Computed values

HgCu2Bi in Pmmn by PBEsol → bulk elastic modulus 86 GPa
MgSn₂Te₃ in P3̄m1, no. 164 by PBEsol → bulk elastic modulus 48 GPa
Ca₂PtO₄ in Imma, no. 74 by PBEsol → bulk elastic modulus 116 GPa
LiCd₂InTe₂Se₂ in Fmm2, no. 42 by PBEsol → bulk elastic modulus 36 GPa
TaAsSe in Pbcm, no. 57 by r2SCAN → bulk elastic modulus 128 GPa
Fe9AlZn2 in P-3m1 by MACE-MPA-0 (machine-learned potential) → bulk elastic modulus 156 GPa
CdHgSe2 in I-42d by PET-OMAD-S (machine-learned potential) → bulk elastic modulus 51 GPa
CaCu₂Sn in R3̄m, no. 166 by HSE06 → bulk elastic modulus 50 GPa
TaNb₂Al in P4/mmm, no. 123 by PBEsol → bulk elastic modulus 175 GPa
HfTaTiSi6 in P2 by PBEsol → bulk elastic modulus 166 GPa
AlGa₃P₃As in Pm, no. 6 by PBEsol → bulk elastic modulus 81 GPa
MgLaAg₂Ga₂ in P3̄m1, no. 164 by HSE06 → bulk elastic modulus 69 GPa
YPt₂Ga₃ in P6/mmm, no. 191 by PBEsol → bulk elastic modulus 142 GPa
ScAt₃ in Cmcm, no. 63 by PET-MAD-S 1.6+D3(BJ) (machine-learned potential) (remark: doubtful: it relaxed to a cell whose proportions differ from the given one's by over 8%) → bulk elastic modulus 22 GPa
SrZn₂O₃ in Immm, no. 71 by MACE-MPA-0 (machine-learned potential) → bulk elastic modulus 119 GPa
YZrSb₂ in R3̄m, no. 166 by PET-OMAD-S (machine-learned potential) → bulk elastic modulus 83 GPa
Cd2YAsO6 in R3 by MACE-MPA-0 (machine-learned potential) → bulk elastic modulus 144 GPa
Hf₂SnSe₅Te in Cm, no. 8 by rVV10 → bulk elastic modulus 30 GPa
Mo2Ru3Ni in P-6m2 by HSE06 → bulk elastic modulus 259 GPa
HgCd3S3Te in R3m by Stillinger-Weber (force field) → bulk elastic modulus 56 GPa
HfMo₃Ga₂C₂ in P3m1, no. 156 by SevenNet-l3i5 (machine-learned potential) → bulk elastic modulus 164 GPa
Li₂AcBSe₄ in I4̄2m, no. 121 by PBEsol → bulk elastic modulus 56 GPa
CoAl5 in Pmmm by HSE06 → bulk elastic modulus 113 GPa
TiAu₂Sn in P4/mmm, no. 123 by HSE06 → bulk elastic modulus 130 GPa
Hg3ZnSeTe3 in Cm by PBEsol → bulk elastic modulus 45 GPa
AlSiCN in P3m1, no. 156 by PBEsol → bulk elastic modulus 210 GPa
YIr₂Sn in I4/mmm, no. 139 by PBEsol → bulk elastic modulus 177 GPa
HfNi₂Cu in I4̄m2, no. 119 by SevenNet-l3i5 (machine-learned potential) → bulk elastic modulus 178 GPa
YCu₃Al₂ in P6/mmm, no. 191 by HSE06 → bulk elastic modulus 100 GPa
Rb₂Zn₂OSe₂ in C2/m, no. 12 by MACE-MPA-0 (machine-learned potential) → bulk elastic modulus 26 GPa
CdCoNiPb in F4̄3m, no. 216 by HSE06 → bulk elastic modulus 90 GPa
Cs₂Sb₂STe₂Se in P1, no. 1 by PBEsol → bulk elastic modulus 10 GPa